substitutionally Ta-doped Zn2SnO4 (P4122) (25% of Sn sites, 3.1×10²¹ cm⁻³), neutral dopants on a regular lattice, r2SCAN cell of the dopant-free crystal, SOC off | TASK on r²SCAN geometries (remark: not checked against measurements; dopant states pin the Fermi level, so the carrier count is an estimate) | height of the Fermi level above the conduction band bottom for rigid-band doping of the pure crystal to the same free-electron density: 1.490 eV | density of states at the Fermi energy for a rigid-band model of the pristine host with equal electron density: 2.9e+21 per eV per cm³
anatase TiO2 (I41/amd) doped with Cl on 3.12% of the O sites (1.8×10²¹ cm⁻³), periodic charge-neutral dopants, lattice of the undoped crystal from r2SCAN, site point group m, no spin-orbit coupling | HSE06 on r²SCAN geometries (remark: not checked against measurements) | E_F relative to the CB edge (undoped host, equal number of excess electrons, jellium countercharge): 0.540 eV